DFT results

r²SCAN+rVV10//rev-vdW-DF2 gives the reaction Ir(cod)(Cp)* + O* → Ir(cyclo[CCHCHCHCH])(cod)* + OH* on Ir(211) (cod: 1,5-cyclooctadiene) (remark: the same calculation in rev-vdW-DF2 missed its lab check; an adsorbate's ring lies on the surface, and has nearly left its metal; the barrier may be far too high, as the path may not begin at the reactant's lowest pose) a barrier height from the separately adsorbed reactants of 1.60 eV.